Simulation summary

Formula; Symmetry; System; Theory; Remark; Result
Y2CoMnO6; P21/c; (010) surface, 8.3 Å film; HSE12s; -; theoretical energy band gap 0.0 eV
Nb2W2S7Te; P3m1; -; HSE06+D3(BJ); -; mean density of states in a window of roughly ±0.4 eV centred on EF 0.385 states/eV per atom
Sr2Pd4As3; I-4m2; (100) surface, 8.5 Å film; r²SCAN; -; "mean nearest-neighbour distance 2.620 Å; geometric slab thickness excluding atomic radii 6.713 Å; separation of the closest pair of atoms 2.389 Å"
CrIr2Zn; P4/mmm, no. 123; -; HSE; -; mean density of states in a window of roughly ±0.4 eV centred on EF 0.486 states/eV per atom
Al2BaTe4(100) surface; P4/nbm, no. 125; slab thickness = 12.7 Å; BEEF-vdW; -; theoretical energy band gap 1.9 eV
PdS6Ta2; C2/m, no. 12; Ir substitutional on Ta, site fraction 1/6; rev-vdW-DF2; doubtful: it includes the strain energy of another functional's geometry; energy of substitution 3.7 eV
CaLa3Pt8; Cm, no. 8; K substitutional on La (next to 1 Ca, 3 La and 12 Pt), site fraction 1/9; r²SCAN; -; mean density of states in a window of roughly ±0.4 eV centred on EF 0.533 states/eV per atom
BaSr2Zn(110) surface; P4/mmm, no. 123; slab thickness = 11.2 Å; r²SCAN; -; surface energy per unit area 0.4 J m⁻²